Compound & Space group & Case & Theory & Remark & Result \\
\hline
amorphous BN (sp²-bonded) containing one interstitial K atom & - & Fermi level at mid-gap & DD-PBE0 on r2SCAN geometries & not checked against measurements; the glass is a bond-switching model; the guest binds to a flaw of the glass in some cells & most stable charge state 1 e \\
subsurface interstitial N under the Ru(10-10) surface & - & 1.4 N atoms/nm², most stable site up to 2.15 Å deep & r2SCAN+rVV10 on rescaled rev-vdW-DF2 geometries & the same calculation in rev-vdW-DF2 missed its lab check on pure metals & absorption energy (N taken from gaseous NH3 minus 3/2 H2, negative if exothermic) 1.83 eV; energy relative to N on the surface 1.64 eV \\
Sc-doped, O-deficient tetragonal ZrO$_{2}$ (P42/nmc) with Sc on 6.25% of cation sites and compensating vacancies on 1.56% of O sites & - & clamped to the polar phase's (001) plane at -2% biaxial strain, in its own lowest orientation, one quasi-random Zr30Sc2O63 cell & r2SCAN+rVV10 & - & volume per cation site 32.68 Å³; mean in-plane stress (positive if tensile) -7.0 GPa \\
a-InGaZnO$_{4}$ (cooling rate 3 K/ps) & - & Ga atom (bonded to 4 O; 3.30 Å from the defect) at interstitial H (charge -1; as H on metal; nearest metals Zn at 1.7 Å, Ga at 1.8 Å, Ga at 3.0 Å, Zn at 3.3 Å and Ga at 3.3 Å) & LAK on r2SCAN geometries & such values missed their lab check; a learned potential made the glass; usually not the lowest form at this charge; includes a lasting rearrangement of the glass & quadrupole coupling C_Q of ⁷¹Ga 10.6 MHz \\
the reaction Ru(C6H6)* → Ru(cyclo[CCHCHCHCHCH])* + H* on Ru/Si-terminated CsCl-type RuSi(110) & - & - & rev-vdW-DF2 & - & C-H distance in the transition state (breaking bond) 1.67 Å; magnitude of the transition state's imaginary frequency (rigid slab) 694 cm-1; net Bader charge on the adsorbate in the transition state -0.38 e; zero-point correction to the forward barrier -0.18 eV \\
NaSi$_{6}$ & No. 63 & r2SCAN structure, axes a < b < c & r2SCAN & - & product ρλ of resistivity and mean free path (constant mean free path, along a) 13.0 ×10⁻¹⁶ Ω m²; product ρλ of resistivity and mean free path (constant mean free path, along b) 59.1 ×10⁻¹⁶ Ω m²; product ρλ of resistivity and mean free path (constant mean free path, along c) 27.8 ×10⁻¹⁶ Ω m²; product ρλ of resistivity and mean free path (constant mean free path, from the conductivity's mean over directions) 23.1 ×10⁻¹⁶ Ω m² \\
formation of MoO(NH$_{2}$)Cl* and HCl* from MoO(NH$_{2}$)Cl$_{2}$* and H* on the (001) facet of β-Mo$_{2}$N terminated by both molybdenum and nitrogen & - & - & harmonic transition-state theory on r2SCAN+rVV10//rev-vdW-DF2 & the same calculation in rev-vdW-DF2 missed its lab check on barriers; the program warned about an electronic state; only an estimate, as no saddle converged & log10 of the forward rate constant in s⁻¹ (200 °C, per site at unit coverages) -15.4; log10 of the forward rate constant in s⁻¹ (300 °C, per site at unit coverages) -10.1; log10 of the forward rate constant in s⁻¹ (400 °C, per site at unit coverages) -6.4; log10 of the backward rate constant in s⁻¹ (300 °C, per site at unit coverages) 8.6 \\
clean (111) surface of copper & - & reaction Hf(NMe2)4 → C8H23HfN4* + H* (by C-H scission; Hf(NMe2)4 = tetrakis(dimethylamido)hafnium) at a full inhibitor layer of butanethiol (bound by BuSH → C4H9S* + ½ H2; 6.1 per nm²), 1.48 nm² cell, gas at 10 Pa & transition-state theory on optB88-vdW//r2SCAN+rVV10 & not checked against measurements; a surface atom is drawn up, over an unknown barrier; from a constrained structure, not a true saddle; the final products' energy is unknown; with estimated vibrations & log10 of the net rate per site in s⁻¹, ignoring competing reactions (150 °C) -41.6; log10 of the net rate per site in s⁻¹, ignoring competing reactions (250 °C) -34.7; log10 of the net rate per site in s⁻¹, ignoring competing reactions (350 °C) -29.9 \\
amorphous In-Ga-Zn oxide (In:Ga:Zn = 4:1:1) & - & O atom (bonded to 3 In at 2.07 to 2.23 Å), defect-free, quenched sample 2 & LAK on r2SCAN geometries & such values missed their lab check; a learned potential made the glass & quadrupole coupling C_Q of ¹⁷O 4.56 MHz \\
V_O at a (100) 180° domain wall in tetragonal BaTiO$_{3}$ & - & with a and b clamped to SrTiO3, charge +2, defect at (0.5, 0.5, 0) of the non-polar parent's cell, one defect per 65 Å² of wall, wall moving held flat & HSE06 on r2SCAN+rVV10 geometries & not checked against measurements; the defect partly reverses its neighbours; uncorrected for its images' field, which can attract the wall; may not be converged with the cell's length & barrier for the wall to step through the defect (easier direction) 0.214 eV; barrier for the wall to step through the defect (harder direction) 0.214 eV; highest overall climb for the wall to pass the defect (easier direction) 0.448 eV; highest overall climb for the wall to pass the defect (harder direction) 0.449 eV \\
wz-AlN with Sc on 25% of all cation sites, added plane by plane to adjacent (0001) layers & - & stress-free, Al36Sc12N48 cell & PBEsol & the same calculation in HSE06 missed its lab check & calculated band gap (counting any defect levels) 3.02 eV \\
the gas-phase dissociative ionization e⁻ + ZrCpCl2 → ZrCpCl + Cl⁺ + 2 e⁻ & - & - & PBE0-D3(BJ)//ωB97X-D3(BJ) & not checked against measurements & thermochemical threshold energy at 0 K 18.03 eV \\
SiHCl$_{2}$/C54-TiSi$_{2}$(111) (Si termination, CH$_{3}$CH(CH$_{3}$)O precoverage 4.4 nm⁻²) & - & 1.36 nm² cell & rev-vdW-DF2 & the surface itself rearranges; the layer rearranges into a higher form than its reference, and a lower one may exist; an adsorbed state may be short-lived; the layer has a lower arrangement that the search missed; the search may have missed a lower arrangement of the layer & net Bader charge on the adsorbate -0.41 e; work function change on adsorption 0.39 eV; highest harmonic wavenumber of the adsorbate 2201 cm-1 \\
α-quartz O$_{2}$Si & No. 154 & P$_{\mathrm{O}}$ defect, charge 0, spin 1/2, about C1 symmetry, nucleus: O with 2 Si at 1.61 to 1.62 Å, 3.35 Å from the atom with the most spin & HSE06 & - & net p spin on the atom (in its PAW sphere) 0.007 electrons \\
HF adsorbed on clean Ge(100)-p(2×2) with tilted dimers, 4.7 molecules nm⁻² & - & 1.28 nm² cell & HSE06//r2SCAN+rVV10 & a rebuilt layer, which a real surface needn't reach; r2SCAN+rVV10 missed its lab check on level shifts & shift of the vacuum level from the unmodified surface (against the potential deep in the slab) 0.56 eV \\
one Sc atom on free-standing graphene with a divacancy & - & where it lands, in a periodic sheet of 70 atoms & r2SCAN+rVV10 & - & work function (on the atom's side) 3.75 eV \\
Ag-for-Hf substitution in amorphous Hf$_{41}$Si$_{11}$N$_{48}$ & - & mean over sites & PBEsol on r2SCAN geometries & not checked against measurements; a learned potential made the glass & substitution energy (against bulk Ag and bulk Hf) 3.78 eV \\
MoCl$_{5}$⁻ formation through loss of neutral OH in DEA to gaseous MoCl$_{5}$(OH) & - & - & ωB97M-V//ωB97X-D3(BJ) & not checked against measurements; far from the other functionals & thermochemical threshold energy at 0 K -2.70 eV \\
the gas-phase dissociation RuClBr3 → RuBr3 + Cl & - & - & CCSD(T)//ωB97X-D3(BJ) & not checked against measurements; some of this molecule's thresholds have a large triples correction & bond dissociation energy at 0 K 2.50 eV \\
indium zinc oxide (amorphous, 1 In per 2 Zn) & - & H atom (neighbours Zn at 1.64 Å (which has 3 O), Zn at 1.69 Å (3 O); nearest O at 2.67 and 2.79 Å) at an O vacancy holding one H (charge 0; as H on metal; the missing O was bonded to 4 Zn; nearest metals Zn at 1.7 Å, Zn at 1.8 Å, Zn at 2.3 Å, Zn at 3.2 Å and Zn at 3.4 Å) & LAK on r2SCAN geometries & a learned potential made the glass; this form is never the stable one in HSE06 & net s spin on the atom (in its PAW sphere) 0.002 electrons \\
Si$_{36}$N$_{22}$C$_{28}$H$_{54}$ model of a-SiCN:H at 39 at% H & - & reaction Si-CH3 + HCl → Si-Cl + CH4 of one molecule with one Si-CH3 bond, at one 1.87 Å bond picked for a low transition state, with the attacked Si bonded to 1 N and 3 C, and the leaving C to 3 H and 1 Si at angles of 111°, 111° and 112° to the bond & rev-vdW-DF2 on r2SCAN+rVV10 geometries & barely checked against measurements; the glass is a bond-switching model; probably about 0.2 eV too low, to judge by coupled cluster on molecules; the highest of 2 saddles; a higher saddle may lie on the way & transition-state energy (relative to the free gas and the empty glass) 0.58 eV; activation barrier (from the molecule's lowest state beside the bond) 0.83 eV \\
Ge–H bond cleavage in GeF$_{3}$-H by HF in aqueous solution & - & 3 further explicit waters, etchant at 1 mol/L, an alternative to the lowest path found, associative path & ωB97M-V/SMD//B3LYP-D4 & this method missed its lab check; rough, as a constrained structure stands in for a saddle; ωB97M-V's barriers for Ge and SiGe are far above those from measured etch rates & Gibbs energy barrier at 25 °C (largest rise from the reactants or any minimum reached first) 91.0 kJ/mol \\
aqueous cleavage of the Si-O bond of Si(OH)3-OPO(OH)2 (a cluster model of phosphosilicate glass) by HF with H3O⁺ & - & 3 further explicit waters, etchant at 1 mol/L, its parts already together, associative path & PBE0-D3(BJ)/SMD//B3LYP-D4 & this method missed its lab check & Gibbs energy barrier at 25 °C (largest rise from the reactants or any minimum reached first) 33.4 kJ/mol; log10 of the Eyring rate per bond in s⁻¹ (25 °C, 1 mol/L of preassociated etchant) 6.9 \\
a-In–Ga–Zn–O with cation ratio In:Ga:Zn = 1:3:6 & - & O atom (bonded to 2 Ga and 2 Zn; 2.51 Å from the defect) at an O vacancy (charge +2; the missing O was bonded to 1 Ga and 2 Zn; nearest metals Zn at 1.9 Å, Ga at 2.4 Å, Zn at 2.5 Å, Ga at 2.8 Å and Zn at 3.6 Å) & LAK on r2SCAN geometries & such values missed their lab check; a learned potential made the glass & quadrupole coupling C_Q of ¹⁷O 2.25 MHz \\
hydroxylated ZrO$_{2}$($\bar{1}$11) in the monoclinic phase, with 4.5 bridging OH/nm² & - & reaction O-H* + Zr(NMe2)4 → O-Zr(NMe2)3* + HNMe2 (Zr(NMe2)4 = tetrakis(dimethylamido)zirconium), 1.33 nm² cell & ωB97M-V//r2SCAN+rVV10 & r2SCAN+rVV10 missed its lab check on barriers; a lower path may exist; includes a rearrangement of the surface & activation barrier (from the adsorbed state) 0.61 eV \\
amorphous In-Ga-Zn oxide (In:Ga:Zn = 1:3:2) & - & O atom (bonded to 3 Ga; 2.88 Å from the defect) at interstitial H (charge -1; as H on metal; nearest metals Zn at 1.7 Å, Zn at 1.7 Å, Ga at 2.8 Å, Ga at 3.0 Å and Ga at 3.4 Å) & LAK on r2SCAN geometries & such values missed their lab check; a learned potential made the glass; usually not the lowest form at this charge & quadrupole coupling C_Q of ¹⁷O 5.80 MHz \\
MoCl5 adsorbed on Mo(110) & - & - & detailed balance with unit sticking on optB88-vdW//rev-vdW-DF2 & the same calculation in rev-vdW-DF2 missed its lab check on binding energies; some starts fell apart, so it may be short-lived & log10 of the desorption rate constant in s⁻¹ (200 °C) -46.8; log10 of the desorption rate constant in s⁻¹ (300 °C) -35.5; log10 of the desorption rate constant in s⁻¹ (400 °C) -27.6 \\
m-HfO$_{2}$ & - & C$_{\mathrm{i}}$ defect, in its lowest form at each charge & HSE06 & not checked against measurements & lowest principal value of the elastic dipole (positive if it expands the crystal) (charge +4, Fermi level at the valence band top) -5.7 eV; middle principal value of the elastic dipole (positive if it expands the crystal) (charge +4, Fermi level at the valence band top) 8.0 eV; highest principal value of the elastic dipole (positive if it expands the crystal) (charge +4, Fermi level at the valence band top) 23.6 eV \\
CH$_{2}$C(a) → CH$_{2}$(a) + C(a) on TiAl(110) (γ phase, Al-terminated) & - & - & harmonic transition-state theory on optB88-vdW//rev-vdW-DF2 & the same calculation in rev-vdW-DF2 missed its lab check on barriers & log10 of the forward rate constant in s⁻¹ (200 °C) -1.0; log10 of the forward rate constant in s⁻¹ (300 °C) 1.4; log10 of the forward rate constant in s⁻¹ (400 °C) 3.0; log10 of the backward rate constant in s⁻¹ (300 °C, per site at unit coverages) -1.1 \\
reactant adduct in the vapor-phase ligand-exchange step NbI$_{5}$ + AlH$_{3}$ → NbHI$_{4}$ + AlH$_{2}$I & - & singlet & PW6B95-D3(BJ)//ωB97X-D3(BJ) & not checked against measurements & enthalpy at 298 K relative to the separated reactants -48.5 kJ/mol \\
Σ21 (111) twist grain boundary in fluorite CoSi2 & - & - & LAK + Landauer transport & the same calculation in r2SCAN missed its lab check on pure metals' clean boundaries & specific resistance 1.96 fΩ m²; mean electron reflection probability 61.7 %; Landauer conductance per area 0.3139 ×10¹⁵ S/m² \\
Si(100)-(2×1), with one NH2 and one H on each dimer, and every NH2 on the same side of the row & - & Mo atom (in ClMoO2; bonded to 2 O and Cl, and to N of the surface) of the adsorbed product of the step N-H* + MoO2Cl2 → N-MoO2Cl* + HCl, coverage 0.85 per nm² & r2SCAN ΔSCF on r2SCAN+rVV10 geometries & its lab check passed, but had no case like this; its calibration, in a metal, may not carry over; the product may have lower forms; less sure, as electrons probably drifted into a level that the hole pulls down; functionals disagree widely; less sure for a transition metal in a compound & core-level Mo 3d5/2 binding energy (from the vacuum level of the adsorbate-free surface, calibrated to one measured line) 235.61 eV \\